DFT results

Formula; Space group; Functional; Bulk modulus B_0 [GPa]
S3Se2Y6; R-3m; r2SCAN meta-GGA; 81
B4ErOs; Pbam; r2SCAN meta-GGA; 251
Au4La5Zn; P4/mmm; r2SCAN meta-GGA; 66
AgGa5S4Se4; P-42m; r2SCAN meta-GGA; 42
AuMg4PdRh2; R-3m; r2SCAN meta-GGA; 117
ordered Hg0.25Cd0.75Te; P-43m; r²SCAN+rVV10; 43
HO8Rb3Se2; C2/c; r2SCAN meta-GGA; 24
CrRbSe4Sn; Pm; r²SCAN+rVV10; 33